| Crystal | Case | Method | Remark | log10 of the equilibrium fractional coverage by the intact molecule at 250 °C, ignoring reactions |
|---|---|---|---|---|
| clean (0001) surface of cobalt | HfCl4 adsorbed on a full inhibitor layer of butylphosphonic acid (bound by BuPO3H2 → PC4H10O3* + ½ H2; 5.4 per nm²), in-plane cell area 1.47 nm², pressure of the gas 10 Pa | transition-state theory on optB88-vdW//r²SCAN+rVV10 | not checked against measurements; with estimated vibrations | -9.1 |